Calculated properties

Sc$_3$PtNi$_2$ (P4/mmm) was studied in hybrid DFT (HSE06), where its theoretical energy band gap equals 0.00 eV. Within DFT (PBEsol), Cs$_4$CaF$_5$ (I4/m) is found to have a theoretical energy band gap of 0.00 eV. Within hybrid DFT (HSE06), the (101) surface of Au5Cu4Ge (P4/mmm) (9.2 Å film) is found to have a theoretical energy band gap of 0.00 eV. Within rev-vdW-DF2, Rh$_4$Ni (I4/m) is found to have a theoretical energy band gap of 0.00 eV. Within DFT (r2SCAN), Nb$_5$Fe (P4/mmm) is found to have a theoretical energy band gap of 0.00 eV. The (1 0 0) surface plane of Sn$_2$SiGe$_3$ (I$\bar{4}$m2) (4.2 Å film, hydrogen-capped) was studied in DFT (PBEsol), where its theoretical energy band gap equals 1.13 eV. The (1 1 0) surface plane of TiNbWAl (F$\bar{4}$3m) (4.5 Å film) was studied in DFT (LDA), where its theoretical energy band gap equals 0.00 eV. Ba$_3$MgGe$_2$ (Ibam) was studied in HSE12+SOC, where its theoretical energy band gap equals 0.66 eV. Within DFT (PBEsol), the (1 0 0) surface plane of ScAgTe$_2$O$_8$ (Cmmm) (10.1 Å film) is found to have a theoretical energy band gap of 0.00 eV. Within DFT (PBEsol), a slab cut parallel to the (311) plane of Ag (about 10 Å thick, with Pd for the outermost Ag) is found to have a theoretical energy band gap of 0.00 eV. YbIn2O4 (R-3m) was studied in hybrid DFT (HSE06) (remark: 4f levels left out), where its theoretical energy band gap equals 1.91 eV. Within optB88-vdW, a slab cut parallel to the (001) plane of Ir$_2$NiGe$_4$ (about 11 Å thick (on the ordered crystal's own axes), with Co for the outermost Ir) is found to have a theoretical energy band gap of 0.00 eV. The (1 1 0) surface plane of Mn$_3$Fe$_4$Co$_2$Ni (Pmmm) (8.0 Å film) was studied in DFT (PBEsol) (remark: doubtful), where its theoretical energy band gap equals 0.00 eV. Within hybrid DFT (HSE06), the (1 0 1) surface plane of Nb$_4$GaGe (P4/mcc) (8.0 Å film) is found to have a theoretical energy band gap of 0.00 eV. A (11-20) film of CuIrS2 (about 14 Å thick (on the ordered crystal's own axes), with Rh for the outermost Ir) was studied in hybrid DFT (HSE06), where its theoretical energy band gap equals 1.04 eV. Measurements on bulk TlGaSe2 (C2/c) find a band gap of 1.93 eV. Within hybrid DFT (HSE06), the (1 0 0) surface plane of TlGaSe$_2$ (I4/mcm) (4.0 Å film) is found to have a theoretical energy band gap of 1.46 eV. A sheet of Pt3SeS5 (Cm) (2 layers) was studied in r²SCAN+D3(BJ), where its theoretical energy band gap equals 1.11 eV. ZrTaSi (P4/nmm) was studied in HISS, where its theoretical energy band gap equals 0.00 eV. The (101) surface of MgHf4In5 (P4/mmm) (12.2 Å film) was studied in HISS, where its theoretical energy band gap equals 0.00 eV. The (1 0 0) surface plane of LiO$_3$ (Imm2) (6.8 Å film) was studied in MS1, where its theoretical energy band gap equals 0.00 eV. The (0 1 0) surface plane of ordered Ga$_{0.4}$Al$_{0.6}$As$_{0.8}$Sb$_{0.2}$ (Imm2) (8.2 Å film) was studied in hybrid DFT (HSE06), where its theoretical energy band gap equals 1.37 eV. ZrFeH (Pmma) was studied in hybrid DFT (HSE06), where its theoretical energy band gap equals 0.00 eV. The (10$\bar{1}$0) surface plane of Sc$_2$RuAl$_3$ (P6$_3$/mmc) (4.6 Å film) was studied in DFT (PBEsol), where its theoretical energy band gap equals 0.00 eV. SnGe2Si5 (P-42m) was studied in DFT (r2SCAN), where its theoretical energy band gap equals 0.36 eV.